Simulation summary

Within HSE06, Sb2Te2S in R-3m is found to have an assured electron DOS mass mde calculated with the HSE06 hybrid functional of 0.47 m0, a minimum vertical separation between the two lowest conduction bands near the CBM (HSE06, up to 5 eV) of 0.38 eV and an average in-plane electron effective mass (HSE06) of 0.14 m0.

Within HSE06, the cesium gold telluride CsAuTe in Pmma is found to have an assured electron DOS mass mde calculated with the HSE06 hybrid functional of 0.43 m0.